According to r2SCAN+rVV10, the band of the O-H stretch of hydrogen-bonded OH bonded to Si (one mode per cell) at the reacting site after the step O-HfI3* + NH3 → O-HfI2(NH2)* + HI (earlier: HfI4 binds at O-H and loses I as HI) on α-cristobalite SiO$_2$(101) with a single-silanol density of 4.9 nm⁻² (1.6 nm² supercell) (remark: not checked against measurements; the product may have lower forms) has an infrared intensity (per cell, field normal to the surface) of 310 km/mol.